Calculated properties

* tetragonal ordered Ge$_{0.75}$Si$_{0.25}$ in P$\bar{4}$m2, #115, 2 GPa: GFN1-xTB (tight binding) mean atomic volume 23.1 Å³ per atom
* tetragonal RhCu$_7$ in P4/mmm, #123: N12 mean atomic volume 11.9 Å³ per atom
* orthorhombic Co$_4$ZrTaSi$_4$ in Cmmm, #65, -1.6% (001) biaxial strain: r2SCAN+SOC mean atomic volume 12.6 Å³ per atom
* cubic Ge$_3$TaC in Pm$\bar{3}$m, #221: GGA-PBEsol mean atomic volume 15.0 Å³ per atom